Simulation summary

| compound | functional | vertical distance across the interface [Å] |
|---|---|---|
| Ir(111)/SrF2(111) | r2SCAN+rVV10 | 2.37 |